Cs2SrPa2O7 (cesium strontium protactinium oxide) (I4/mmm, no. 139) by r2SCAN meta-GGA => calculated smallest same-k valence-to-conduction gap with SOC 3.11 eV
Li2PaSn3Se6 (lithium protactinium tin selenide) (C2/m, no. 12) by r2SCAN+rVV10 => average QTAIM atomic volume of Li 4.3 Å3, average QTAIM atomic volume of Pa 21.5 Å3, average QTAIM atomic volume of Sn 23.3 Å3, average QTAIM atomic volume of Se 34.4 Å3
RbLiMg2Cl6 (C2/c) by r2SCAN+rVV10 => hole eff. mass (2° from a) 10 m₀, mh* along b 18 m₀, hole mass 2° off the ab-plane normal 30 m₀
La4SbP3 (Pmmm, no. 47) by r2SCAN+rVV10 => cell volume per atom 29.5 Å³/atom
Sn3AsSe2 (I4/mmm, no. 139) by r2SCAN+rVV10 => mean atoms-in-molecules (AIM) charge on Sn 0.85 e, mean atoms-in-molecules (AIM) charge on As -0.78 e, mean atoms-in-molecules (AIM) charge on Se -0.89 e
C16H10CuN12 (P-1, no. 2) by HSE06 hybrid DFT => calculated Eg (direct) 3.54 eV
CaLaAg3 intermetallic (Cmcm, no. 63) by r2SCAN meta-GGA => energy width ΔE of the hyperbolic window 0.00 eV, interband ε2 averaged over 800–2500 nm 42
Rb4BiPu3O12 (rubidium bismuth plutonium oxide) (P-1, no. 2) by r2SCAN+U => mean atoms-in-molecules (AIM) charge on Rb 0.86 e, mean atoms-in-molecules (AIM) charge on Bi 1.97 e, mean atoms-in-molecules (AIM) charge on Pu 2.64 e, mean atoms-in-molecules (AIM) charge on O -1.11 e
Fe4Rh5Pd2 intermetallic (C2/m, no. 12) by r2SCAN meta-GGA => EFG Vzz (Pd) -2.49 ×10²¹ V/m², quadrupole asymmetry parameter for palladium 0.18, Pd quadrupolar coupling magnitude 39.7 MHz, highest zero-field quadrupole resonance frequency of the Pd nuclei 11.8 MHz
Zr2Au6Zn intermetallic (C2/m, no. 12) by r2SCAN meta-GGA => shortest Au–Au bond length 2.83 Å, nearest-neighbour Au–Zn distance 2.83 Å, nearest-neighbour Zr–Au distance 2.85 Å
(NH4)2SnCl6 (Fm-3m) by r2SCAN+SOC => valence-band ΔSO 0.069 eV, VB spin splitting 0.00 meV, spin-splitting coefficient αVB 0.00 eV Å, spin splitting of the conduction band 0.00 meV, spin-splitting coefficient αCB 0.00 eV Å
Rb4Hf5O12 (rubidium hafnium oxide) (P-3m1, no. 164) by r2SCAN shifted to the HSE06 gap => energy at which direct absorption first reaches 1 per micrometre 5.54 eV, calculated absorption onset relative to the band gap 0.32 eV, energy at which direct absorption first reaches 10 per micrometre 6.15 eV, α_dir(589 nm) 0.00 per μm, photovoltaic efficiency limit of a 0.5 μm film from direct optical transitions 0.0 %
La2Pd4AlSn intermetallic (P-3m1, no. 164) by r2SCAN meta-GGA => reflectance dip wavelength 520 nm, minimum reflectance of the dip 33 %
BaIr3Si7 (barium iridium silicide) (R-3c, no. 167) by r2SCAN meta-GGA => D(EF) 0.28 per eV per atom
Na3AcBi2S6 (sodium actinium bismuth sulfide) (C2/m, no. 12) by r2SCAN+rVV10 => electron effective mass 0.86 m₀
Li2PuAsN (I4/mcm, no. 140) by r2SCAN meta-GGA => mn* parallel to the (001) plane 0.29 m₀, electron effective mass along c 12 m₀
Zn2InF8 (zinc indium fluoride) (P-1, no. 2) by r2SCAN+rVV10 => elastic stiffness C44 19.3 GPa, elastic stiffness C55 24.3 GPa, elastic stiffness C66 13.4 GPa, elastic stiffness C14 1.5 GPa, elastic stiffness C15 7.8 GPa, elastic stiffness C16 -0.9 GPa
Ba2AgAu6Si (barium silver gold silicide) (R-3m, no. 166) by r2SCAN meta-GGA => heat of formation -0.51 eV per atom
MgFe2SnO6 (R3) by r2SCAN+U => nearest-neighbour Fe–O distance 1.95 Å, nearest-neighbour Sn–O distance 2.03 Å, nearest-neighbour Mg–O distance 2.05 Å
C15H12MoN2O6 (P-1, no. 2) by r2SCAN+rVV10 => cell volume per atom 9.9 Å³/atom
NiIr3Si2 (nickel iridium silicide) (P-4m2, no. 115) by r2SCAN meta-GGA => plasma frequency 6.88 eV, Fermi-surface rms average of vF 6.97 ×10⁵ m/s, ρλ 8.00 ×10⁻¹⁶ Ω m², minimum plasma frequency 6.41 eV, largest intraband plasma frequency 7.09 eV, ρλ product along the best axis 7.48 ×10⁻¹⁶ Ω m²
Cs2PdICl3 (Amm2) by r2SCAN+rVV10 => mean atoms-in-molecules (AIM) charge on Cs 0.86 e, mean atoms-in-molecules (AIM) charge on Pd 0.51 e, mean atoms-in-molecules (AIM) charge on I -0.38 e, mean atoms-in-molecules (AIM) charge on Cl -0.61 e
Sr2Cu3ZnGa4 intermetallic (P-4m2, no. 115) by r2SCAN meta-GGA => abs. cross section per particle volume (small sphere in water, 400–700 nm) 28 μm²/μm³, abs. cross section per particle volume (small sphere in water, 700–1350 nm) 4.3 μm²/μm³
NiInHfS3 (nickel indium hafnium sulfide) (P-1, no. 2) by r2SCAN meta-GGA => saturation magnetic polarisation Js 0.094 T, spin polarization ratio at the Fermi level -93 %